Calculated properties

## AlEt3 adsorbed on amorphous SiO2 with 4.1 Si-CH3 per nm², coverage 0.69 per nm², reacted: split into AlC4H10 (on O) and C2H5 (on Si), 1 Al-C bond opened
rev-vdW-DF2//r2SCAN+rVV10 results
remark: not checked against measurements; one small patch, and a learned potential made the glass; counts from the monomer, though the vapour can be largely dimers; other products may be lower
reactive adsorption energy from the gas (negative if exothermic): -1.73 eV

## the gas-phase reaction [RhCl(cod)]2 → 2 RhCl(cod), cod: 1,5-cyclooctadiene
ωB97M(2)//PBE0-D3(BJ) results
remark: not checked against measurements
dissociation enthalpy at 298 K: 258.4 kJ/mol

## Si(100)-(2×1) with H-Si-Si-H surface dimers (one H per dimer atom), reaction Si-H* + AcOH → Si-OAc* + H2 (AcOH = acetic acid), 1.18 nm² supercell, gas pressure 10 Pa
transition-state theory on optB88-vdW//r2SCAN+rVV10 results
remark: not checked against measurements
log10 of the rate constant of desorption of the gaseous product in s⁻¹ (250 °C): 12.6

## Be-doped rock-salt MgO (2 Be replacing Mg in 16 formula units), one quasirandom P1 structure, (001) film strained to match the NbN lattice in plane
r2SCAN+rVV10 results
remark: not checked against measurements
effective coordination number of Mg: 5.4
largest displacement of Mg from its ideal site: 0.23 Å
largest displacement of O from its ideal site: 0.31 Å

## Pt5Al3 in #55, r2SCAN cell and atomic positions, with b > a > c
GGA-PBEsol results
ballistic conductance per area (across the (001) plane): 0.341 ×10¹⁵ S/m²
ballistic conductance per area (across the (100) plane): 0.310 ×10¹⁵ S/m²
ballistic conductance per area (across the (010) plane): 0.442 ×10¹⁵ S/m²
ballistic conductance per area (across the (110) plane): 0.351 ×10¹⁵ S/m²
ballistic conductance per area (across the (101) plane): 0.332 ×10¹⁵ S/m²
ballistic conductance per area (across the (011) plane): 0.365 ×10¹⁵ S/m²

## reaction 3 Rh(acac)(CO)2(g) + 8 SiH2I2(g) → Rh3Si4(s) + 4 SiI4(g) + 3 CH3CCH(g) + 3 CH2CO(g) + 6 CO(g) + 13/2 H2(g) + 3 H2O(g), acac: acetylacetonate
ωB97M-V with measured sublimation enthalpies and rev-vdW-DF2's formation energy of the solid results
remark: this method missed its lab check
reaction enthalpy at 298 K: 3.62 eV

## wurtzite Al0.67Sc0.33N alloyed with Mg and Si at 4.17% and 4.17% of the cation sites, respectively, zero pressure, one Al28Sc16Si2Mg2N48 SQS
HSE results
remark: not checked against measurements
lattice constant a: 3.264 Å
lattice constant c: 5.009 Å

## non-crystalline InGaZnO4 formed by cooling at 3 kelvin per picosecond, O atom (bonded to 1 In, 1 Ga and 2 Zn at 1.84 to 2.20 Å), defect-free, melt-quenched sample 5
HSE06 on r2SCAN geometries results
remark: such values missed their lab check; a learned potential made the glass
quadrupole coupling C_Q of ¹⁷O: -2.32 MHz